Computed values

Al substituting for Ni at the coincidence interface of Si-terminated NiSi2(111) with O-terminated α-quartz SiO2(0001), solute at its lowest-energy site, one per 0.88 nm², with SiO2 strained 2.4% and 2.4% to fit a 7:4 surface-cell match at 19.1° rotation / r²SCAN (remark: an idealized interface, with no sites tried inside the SiO2; the partner has distorted) / nearest Si neighbor distance of the Al solute: 2.40 Å / nearest Ni neighbor distance of the Al solute: 2.45 Å / nearest O neighbor distance of the Al solute: 2.95 Å / net atomic charge of the Al solute (Bader): 1.96 e / Voronoi atomic volume of segregated Al: 15.9 Å^3
Al substitution for Mo at the (103)[010] symmetric tilt GB in C11b-type MoSi2, optimal segregation site, A = 0.99 nm² per solute atom / r²SCAN / nearest Si neighbor distance of the Al solute: 2.63 Å / nearest Mo neighbor distance of the Al solute: 3.13 Å / net atomic charge of the Al solute (Bader): 2.00 e / Voronoi atomic volume of segregated Al: 14.2 Å^3